A pair made of a Cd atom occupying a Ga lattice site and a Ca atom occupying a Ga lattice site in GaN (gallium nitride) (net spin 1 μB at charge +1 and 0 μB at charge 0) was studied in HISS + one-dimensional multiphonon theory with HSE06 coupling (remark: the spin is unsure; may be a broken-symmetry spin state; near or past the s-wave limit, so it only shows fast capture; such values missed their lab check badly, and real capture can be far faster), where its direct nonradiative multiphonon hole capture cross section at T = 300 K, initial charge state 0 equals 3.7e-14 cm². Within r2SCAN meta-GGA, layered hexagonal (held flat) GaN with Ca on 8.33% of the cation sites and Hf on 8.33% of the cation sites (clamped to the wurtzite phase's (0001) plane at 0% biaxial strain, one quasi-random Ga40Ca4Hf4N48 cell) (remark: not checked against measurements) is found to have a ΔE relative to the wurtzite film of 437.2 meV per formula unit. A pair made of a Mg vacancy and an Al atom occupying a Mg lattice site in MgO (magnesium oxide) (charge -1) was studied in r2SCAN meta-GGA, where its average Bader charge of 2 Mg atoms 3.8 Å from the defect center equals 1.67 e, its Bader partial charge q on one magnesium atom lying 4.3 Å from the defect center equals 1.67 e, its average Bader charge of 2 Mg atoms 4.5 Å from the defect center equals 1.66 e and its average Bader charge of 2 Mg atoms 5.3 Å from the defect center equals 1.66 e. Within r2SCAN meta-GGA, an O atom (bonded to 4 Ga; 3.62 Å from the defect) at interstitial H (charge +1; as a hydroxyl; nearest metals Ga at 2.3 Å, Ga at 2.5 Å, Ga at 2.6 Å, Ga at 2.7 Å and Ga at 2.9 Å) in amorphous In-Ga oxide (In:Ga = 1:5) (remark: not checked against measurements; a learned potential made the glass; without the cell's charged background, about 0.2 eV higher per unit of positive charge; with the core hole its sign may differ) is found to have an initial-state ΔBE(O 1s) vs. the O mean in the defect-free film of 0.47 eV and a change in the atom's initial-state O 1s binding energy on introducing the defect of 0.12 eV.